Computed values

crystal, symmetry, functional, result
Zn₃P₂S₈, #118, r²SCAN, mean phonon frequency (Zn) 141 cm-1; mean phonon frequency (P) 407 cm-1; mean phonon frequency (S) 261 cm-1
Ca3Cr3N5, P-1, r²SCAN, mean phonon frequency (Ca) 201 cm-1; mean phonon frequency (Cr) 287 cm-1; mean phonon frequency (N) 428 cm-1
wolframite-type ScTaO₄, -, r²SCAN, mean phonon frequency (Sc) 272 cm-1; mean phonon frequency (Ta) 179 cm-1; mean phonon frequency (O) 457 cm-1
LiYW₂O₈, #13, r²SCAN, mean phonon frequency (Li) 294 cm-1; mean phonon frequency (Y) 173 cm-1; mean phonon frequency (W) 195 cm-1; mean phonon frequency (O) 469 cm-1